| Compound | Symmetry | Method | Result |
|---|---|---|---|
| YAgNiB2C | I-4m2 | SevenNet-l3i5 (machine-learned potential) | volume 12.4 Å³/atom |
| Sb4Si3GeS4 | I-42m, no. 121 | DFT (LDA) | density of states within about 0.4 eV of the Fermi level 0.456 states/eV per atom |
| intermetallic HfFe4Pd | F-43m, no. 216 | MS1 | magnetic moment 1.45 μB/atom |
| TaNbPt2S6Se2 | Cm, no. 8 | HSE06+D3(BJ) | density of states within about 0.4 eV of the Fermi level 0.229 states/eV per atom |
| ordered Cs0.5Rb1.5S | P-4m2, no. 115 | PET-OMat-S (machine-learned potential) | lowest optical phonon at the zone centre (negative if imaginary) 35.15 cm⁻¹; mean lattice thermal conductivity at 300 K 1.086 W/(m K); lattice thermal conductivity across the c axis at 300 K 1.123 W/(m K); lattice thermal conductivity along the c axis at 300 K 1.012 W/(m K); mean lattice thermal conductivity at 300 K with a single isotope of each element 1.087 W/(m K) |
| MgAg2SnS4 (magnesium silver tin sulfide) | I-42m, no. 121 | PET-OMAD-S (machine-learned potential) | bulk modulus 57 GPa |
| Zr2TiS2Se4 | P3m1 | HISS | computed smallest direct gap 1.126 eV |
| NaLi2Sb | Fm-3m | vdW-DF-cx | volume 20.2 Å³/atom |